DFT results

With PBEsol, we obtain for RP-phase Sr4Zr3O10 (single-domain (001) film, -2% epitaxial strain, P21/c phase, parent Ruddlesden-Popper axes a ≤ b, T = 0 K, fixed strain) (remark: not checked against measurements; the Ruddlesden-Popper cell can't hold tilts that may lower it) an isotropic average of the static dielectric tensor of 29.9, a static dielectric constant perpendicular to the film of 24.5, a static dielectric tensor component ε_aa of 32.6, a static dielectric constant along b of 32.6 and a static permittivity parallel to the c axis of 24.5. Calculations on the band of the Si-O stretch of O bonded to three Hf and Si (mixed with the bend of OH bonded to two Hf; 2 modes per cell) at the reacting site after the step O-H* + Si2Cl6 → O-Si(SiCl3)Cl2* + HCl (SiCl3 = trichlorosilyl) on hydroxylated m-HfO2(-111) surface (OH coverage: 2.3 nm⁻² terminal, 2.3 nm⁻² bridging) (slab model with a cell area of 1.3 nm²) with PBEsol (remark: the product may have lower forms) yield an average length of the stretching bonds of 1.773 Å. With HSE06-D3(BJ)//r²SCAN+rVV10, we obtain for the etch step (*N)SiF3 + HF(g) + H2O(g) → *NH + H2O(g) + SiF4(g) (HF breaking the last Si-N back bond, with H2O as the proton's relay; once the site has reacted with 2 HF; the site also has a dative bond) on β-Si3N4(0001) terminated with 6.0 NH2/nm² and 6.0 NH/nm² (in-plane supercell area: 1.50 nm2) (remark: not checked against measurements; a proton is already shared or passed in the adsorbed state; the reference surface relaxed to a lower form) a total binding energy of the two co-adsorbed molecules before reaction (negative if bound) of -1.35 eV. Calculations on an ordered monolayer of the phosphonic acid C6H7O3P (R-PO(OH)2 → RPO3H* + ½ H2, R = phenyl) on bare NiAl(110) (4.33 molecules per nm², 2 per cell) with optB88-vdW on rev-vdW-DF2 geometries (remark: not checked against measurements; noisy by about 0.05 eV) yield a work function Φ of the uncoated substrate of 4.87 eV. With rev-vdW-DF2, we obtain for the reaction Rh(acac)(cod)* → Rh(cyclo[CH2CH2CHCHCH2CHCHCH])(acac)* + H* on Rh(211) precovered with 4.5 Si per nm² (1.78 nm² cell, acac: acetylacetonate, cod: 1,5-cyclooctadiene) a TS C···H distance (bond cleavage) of 1.36 Å, an imaginary frequency of the transition state (magnitude, rigid slab) of 378 cm⁻¹, a net QTAIM charge on the adsorbate in the transition state of -1.17 e and a zero-point vibrational energy correction to the forward reaction barrier of -0.23 eV. Calculations on a Hg-on-In substitution in bixbyite indium oxide (space group Ia-3) (In site in a shell of 6 O, mean radius 2.19 Å, charge states +1 and 0 with net moments of 0 μB and 1 μB respectively) with HSE06 (remark: the host also self-traps holes; such barriers missed their lab check, and real ones can be far lower) yield a classical thermal barrier for hole capture from the 1D configuration-coordinate model, starting charge state 0 of 0.00 eV and a Marcus barrier for hole capture in charge state 0 of 0.00 eV. With r²SCAN with half a core hole, we obtain for an O atom (neighbours Zn at 1.83 Å (which has 4 O), Zn at 1.90 Å (4 O), Zn at 1.90 Å (4 O); 3.15 Å from the defect) at an O vacancy (charge 0; the missing O was bonded to 4 Zn; nearest metals Zn at 1.4 Å, Zn at 1.9 Å, Zn at 1.9 Å, Ga at 3.3 Å and Zn at 3.5 Å) in amorphous gallium zinc oxide with an atomic Ga:Zn ratio of 1:5 (remark: such values missed their lab check; a learned potential made the glass) an O K-edge XANES onset shift (same atom, with defect minus without) of -0.15 eV and a centre-of-gravity shift of the O K-edge absorption spectrum with respect to the same atom in the defect-free cell of 0.03 eV. Calculations on a hydroxyl's H at interstitial H (charge -1; with two electrons trapped on metals) in amorphous multicomponent oxide with In, Ga and Zn cations in a mole ratio of 5:1:3 with LAK on r²SCAN geometries (remark: such values missed their lab check, which had only other elements; a learned potential made the glass; most sites may ionize in a larger cell; some sites aren't minima in HSE06; most sites include a lasting rearrangement of the glass; most sites are probably less stable than at charge +1) yield an avg. absolute ²H QCC (C_Q, 26 sites) of 0.208 MHz, a minimum magnitude of the ²H quadrupolar coupling constant C_Q over 26 sites of 0.052 MHz, a max. absolute ²H QCC (C_Q, 26 sites) of 0.300 MHz, a ²H C_Q magnitude std. dev. (1σ, 26 sites) of 0.063 MHz, an unsigned quadrupolar coupling C_Q of the ²H nucleus, average of the 10 sites where its oxygen atom has bonds to 2 In and 1 Zn of 0.210 MHz and a mean abs(C_Q) of ²H over 4 sites where the attached O is coordinated by 3 In of 0.226 MHz. Calculations on solid Er(C2H12B2N)3(thf) (C2H12B2N has SMILES [BH3-][N+]([BH3-])(C)C) (molecular crystal, space group Pca21, 8 formula units per primitive cell, an ordered model of a disordered crystal) with rev-vdW-DF2 (remark: this method missed its lab check on differences between like compounds; this functional's sublimation energies depend on the pseudopotentials) yield a ΔE_sub (static, no vibrations) of 141.8 kJ/mol, a latent heat of sublimation at 298 K, estimated by subtracting 2RT from the static energy of 136.9 kJ/mol, a cohesive energy of the crystal relative to unrelaxed molecules of 147.9 kJ/mol and a ΔE_intra (crystal conformation → relaxed gas-phase conformation) of -6.0 kJ/mol. With r²SCAN on HSE06 geometries, we obtain for Cd on Ge's site in rutile GeO2 (space group P42/mnm) (charge -1, spin 1/2, about D2h symmetry, nucleus: Ge with 6 O at 1.87 to 1.91 Å, 5.76 Å from the atom with the most spin, mean of 2 alike) (remark: the sign means little, as η is near 1) a nuclear quadrupole coupling constant C_Q of ⁷³Ge of -18.4 MHz. With ωB97M-V//ωB97X-D3(BJ), we obtain for the gas-phase abstraction Pt(CH3)3Cp + NH2 → Pt(CH2)(CH3)2Cp + NH3 an Eckart tunnelling factor κ at 100 °C for the highest TS of 6.6, an Eckart tunnelling factor κ at 200 °C for the highest TS of 3.2, an Eckart tunnelling factor κ at 300 °C for the highest TS of 2.2 and an Eckart tunnelling factor κ at 400 °C for the highest TS of 1.8. With PBEsol on HSE06 geometries, we obtain for a Rh interstitial defect in gallium nitride (GaN) (charge 0, spin 1/2, about C1 symmetry, nucleus: Ga with 4 N at 1.91 to 2.04 Å and 1 Rh at 2.50 Å, 2.5 Å from the atom with the most spin) (remark: the isotropic part lacks core polarization) a ⁶⁹Ga isotropic hyperfine coupling of -26.7 MHz and an anisotropic part (A∥ − a_iso)/2 of the ⁶⁹Ga hyperfine interaction of 3.68 MHz.